DFT results

compound  space group  theory  remark  result
RbSnInBr6  P312  HISS  doubtful  hole conductivity effective mass (directional harmonic mean) 6.740 mₑ
Ba2CuAgO3  Cm  r2SCAN+D4  doubtful  hole conductivity effective mass (directional harmonic mean) 3.777 mₑ
SrYCuS3  Cmcm  vdW-DF-cx  -  hole conductivity effective mass (directional harmonic mean) 0.587 mₑ
Sr2Ta2O7  C2/m  PBEsol  -  hole conductivity effective mass (directional harmonic mean) 1.661 mₑ; VRH shear modulus G 25.70 GPa; VRH Young's modulus 70.33 GPa; Γ-point frequency of the computational cell's topmost phonon branch 873.9 cm-1; Poisson's ratio (Hill) 0.368; longitudinal sound speed in the polycrystalline material 4.703 km/s
PbSnSSe  P2_1/m  r²SCAN  doubtful  hole conductivity effective mass (directional harmonic mean) 0.151 mₑ
SrPbSO6  P312  TASK  doubtful  hole conductivity effective mass (directional harmonic mean) 4.921 mₑ
MgCdZn2Te4  Amm2  optB88-vdW  -  hole conductivity effective mass (directional harmonic mean) 0.181 mₑ
Li3Au3H4F2  Cm  PBEsol+D3(BJ)+SOC  doubtful  hole conductivity effective mass (directional harmonic mean) 0.246 mₑ
Ba2HfPtO6  Fm-3m  TASK  doubtful  hole conductivity effective mass (directional harmonic mean) 1.990 mₑ
Li5InO4  P2/m  PBEsol  doubtful  hole conductivity effective mass (directional harmonic mean) 1.794 mₑ
PSe2S3F  P1  rVV10  -  hole conductivity effective mass (directional harmonic mean) 0.628 mₑ; VRH shear modulus G 5.83 GPa; VRH Young's modulus 15.58 GPa; Poisson's ratio (Hill) 0.336
SrZnO2  Cmcm  r²SCAN  -  hole conductivity effective mass (directional harmonic mean) 1.220 mₑ
SrSnSeTe  Pmm2  LDA  doubtful  hole conductivity effective mass (directional harmonic mean) 0.128 mₑ
CsAsH2  Cm  r²SCAN  doubtful  hole conductivity effective mass (directional harmonic mean) 0.691 mₑ
Cd2ZnTe3  Cmc2_1  LDA  -  hole conductivity effective mass (directional harmonic mean) 0.151 mₑ
Sr2As2O2Te2Se  C2/m  AK13  -  hole conductivity effective mass (directional harmonic mean) 0.294 mₑ
Hf3Se2S3Te  P1  MN12-L  -  hole conductivity effective mass (directional harmonic mean) 0.373 mₑ
ScInPbI6  P312  OFR2  -  hole conductivity effective mass (directional harmonic mean) 1.362 mₑ
Na4BaAs2  R-3m  SG4  -  hole conductivity effective mass (directional harmonic mean) 0.598 mₑ; VRH shear modulus G 17.38 GPa; VRH Young's modulus 43.08 GPa; elastic constant C11 58.76 GPa; elastic constant C12 18.88 GPa
NaLi3Be2Te4  Cm  r²SCAN  -  hole conductivity effective mass (directional harmonic mean) 0.500 mₑ; Γ-point frequency of the computational cell's topmost phonon branch 443.4 cm-1
AgCuAl2Se4  I-42m  PBEsol  -  hole conductivity effective mass (directional harmonic mean) 0.252 mₑ; VRH shear modulus G 22.17 GPa; VRH Young's modulus 60.00 GPa; elastic constant C11 86.66 GPa; elastic constant C12 60.66 GPa
Sc2InY2N5  C2/m  r²SCAN  -  hole conductivity effective mass (directional harmonic mean) 0.604 mₑ
MgCdO2  I-42d  PBEsol  -  hole conductivity effective mass (directional harmonic mean) 0.820 mₑ; VRH shear modulus G 30.34 GPa; VRH Young's modulus 83.56 GPa; elastic constant C11 135.3 GPa; elastic constant C12 105.1 GPa
AgZn2AlSe2S2  Fmm2  r2SCAN+D3(BJ)  -  hole conductivity effective mass (directional harmonic mean) 0.913 mₑ; Γ-point frequency of the computational cell's topmost phonon branch 427.6 cm-1; mixing enthalpy with respect to I-42m AgZn2AlSe4 and I-42m AgZn2AlS4 7.181 meV atom⁻¹